compound, space group, system, theory, remark, result
Zr5SiN8, I-4, -, PET-OMat-S (machine-learned potential), without LO-TO splitting, top optical phonon 774 cm-1
ScPb2NbO6, #25, (010) in-plane biaxial strain of -3%, mBJ, -, hole mass (harmonic mean over directions) 0.569 m_e
CoNi2AgAl4, #47, -, GGA-PBE, -, volume 13.1 Å³/atom
MnCoPd3Ni3, P-4m2, -1% biaxial strain in the (001) plane, GGA-PBE, -, net moment 1.10 μB/atom
ordered Si0.5Ge0.5O2, #65, (001) in-plane biaxial strain of -1.5%, PET-MAD-S 1.6+D3(BJ) (machine-learned potential), -, volume 8.3 Å³/atom
Ti2TaVSi4, Pmmm, +1.5% uniaxial strain along [010], r²SCAN, -, volume 14.5 Å³/atom
BaMgBiCl, #129, P = 0.5 GPa, GGA-PBEsol, -, computed band gap 0.00 eV
SnBi2Te4, -, atomically thin sheet, HSE06@PBE, -, computed band gap 1.00 eV
MoSe2 (molybdenum diselenide), -, "atomically thin sheet, in-plane uniaxial ε = +2.4%, ⊥ shortest lattice translation", GGA-PBEsol, -, mean distance to the nearest neighbour 2.515 Å; height between the outermost atoms 3.306 Å; shortest distance from Mo to its first shell of neighbours 2.515 Å; longest distance from Mo to its first shell of neighbours 2.534 Å; transverse strain in the plane -0.469 %
B2NAs, P-6m2, -, rev-vdW-DF2, -, lattice constant a 3.055 Å; density 3.428 g/cm³; mean distance to the nearest neighbour 1.764 Å
WC (tungsten carbide), #186, -, GGA-PBEsol, -, density of states within about 0.2 eV of the Fermi level 0.237 states/eV per atom; mean Fermi velocity 3.657 10⁵ m/s
ordered Mg2Sn0.5Si0.5O4, #156, "+1.5% uniaxial deformation along [0001], cell otherwise fixed", revTPSS, -, mean electron mass 0.40 m_e